Simulation summary

| Crystal | Symmetry | Functional | m_spin(Mo) [μB] |
|---|---|---|---|
| δ3-MoN | - | MS2 | 0.00 |
| molybdenum bromide (MoBr₃) | Pmmn | HSE06+D3 | 2.00 |
| β-Mo₂N | - | revTPSS | 0.00 |
| MoOCl₂ | C2/m | HSE06+D3 | 0.69 |